Calculated properties

Na2O (space group P63/mmc) by r²SCAN -> formation energy -1.21 eV per atom; vs expt.: Na2O (C1 (antifluorite), Fm-3m): formation enthalpy -418 kJ/mol (298 K)
Pd₂LiBi (space group Fm3̄m, cubic) by GGA-PBE -> formation energy -0.43 eV per atom
DyCo2AsP (space group Cmcm) by GGA-PBE -> formation energy -0.69 eV per atom
CaSrTa₂O₆ (space group P4/mmm, tetragonal) by MACE-MPA-0 (machine-learned potential) -> formation energy -2.97 eV per atom
Zn₂Cd₄Se₃Te₃ (space group P3m1, trigonal) by PET-OMAD-S (machine-learned potential) -> formation energy -0.46 eV per atom
Pb₄Nb₂O₉ (space group P3̄m1, trigonal) by SCAN (remark: doubtful: it includes the strain energy of another functional's geometry) -> formation energy -1.94 eV per atom
HfWS₄ (space group P4̄m2, tetragonal) by GGA-PBE -> formation energy -0.74 eV per atom
Cu₁₂Sn₃Sb (space group Pmm2, orthorhombic) by r²SCAN -> formation energy 0.04 eV per atom